Computed values

A C atom (in C12H16HfN; bonded to 3 C and Hf; one of 2 alike) of the adsorbed product of the step O-Hf(MeCp)2(OMe)* + NH3 → O-Hf(MeCp)2(NH2)* + MeOH (earlier: Hf(MeCp)2Me(OMe) binds at O-H and loses Me as CH4) on SiO2(101) (α-cristobalite, single SiOH: 4.9 nm⁻²) (surface coverage 0.61 nm⁻²) was studied in r²SCAN+rVV10 (remark: the product may have lower forms), where its shortest C-C bond distance equals 1.41 Å, its max. C-C bond distance equals 1.49 Å, its bonded C–Hf distance equals 2.59 Å and its height along the surface normal, measured from the adsorbate-free slab's topmost heavy atom equals 3.1 Å.